Computed values

Q: What does TPSS give for GeSi₅C₂ [Amm2] (P = 3 GPa)?
A: The theoretical band gap is 0.00 eV.

Task: estimate the r2SCAN result for Hg₄S₂SeTe [P4̄m2].
Answer: theoretical band gap 0.00 eV

Task: estimate the WC result for CdZn₂Ge₃As₆ [C2].
Answer: theoretical band gap 0.00 eV

Task: estimate the r2SCAN+rVV10 result for nickel silver silicide (NiAg₂Si) [I4/mmm].
Answer: theoretical band gap 0.00 eV

Experimentally, unstrained TaSrNO2 (I4/mcm) has an optical gap of 2.1 eV (powder, diffuse reflectance onset).
Q: What does r2SCAN give for TaSrNO₂ [P4mm] (keeping the BaTaNO₂ lattice) (remark: doubtful: two programs disagree under PBEsol)?
A: The theoretical band gap is 1.84 eV.

Q: What does evGW@r2SCAN give for lanthanum zirconium tantalum oxide (LaZrTaO₆) [P3̄1c] (keeping the LaTiTaO₆ lattice)?
A: The theoretical band gap is 7.02 eV.

In the lab, unstrained HgSe (F-43m) shows a band gap of 0.0 eV (zero-gap material).
Task: estimate the DD-r2SCANH result for cinnabar-type HgSe [P3₂21] ((112̄0) biaxial strain, ε = -1.5%).
Answer: theoretical band gap 1.48 eV

Task: estimate the GW (G0W0@HSE06) result for indium aluminum gallium selenide (In₂AlGaSe₄) [P1].
Answer: theoretical band gap 1.93 eV

Task: estimate the HSE06 result for francium lutetium silver bromide (Fr₂LuAgBr₆) [Fm3̄m] (-0.75% uniaxial strain parallel to [110]).
Answer: theoretical band gap 4.26 eV

Task: estimate the PBEsol result for MgHgSe2 [P3m1] (remark: doubtful: the gap is so narrow that the bands may be crossed or inverted).
Answer: theoretical band gap 0.11 eV

Task: estimate the DD-RSH-CAM result for LiZn2ScO4 [I-42m].
Answer: theoretical band gap 6.07 eV

Task: estimate the r2SCANh result for cesium strontium manganese bromide (Cs₂SrMnBr₆) [P3̄m1].
Answer: theoretical band gap 4.36 eV

Experimentally, K2CdSnS4 (monoclinic) at ambient pressure has a band gap of 2.2 eV.
Task: estimate the r2SCAN result for potassium cadmium tin sulfide (K₂CdSnS₄) [I4̄2m] (P = 1.5 GPa).
Answer: theoretical band gap 2.78 eV

Task: estimate the HSE06 result for GaB3N3As [R3m].
Answer: theoretical band gap 0.00 eV

Task: estimate the PBEsol result for magnesium gallium aluminum oxide (MgGaAlO₄) [R3m] (keeping the MgInAlO₄ lattice).
Answer: theoretical band gap 2.26 eV

Task: estimate the MS1 result for TaCr2N [Cmmm].
Answer: theoretical band gap 0.00 eV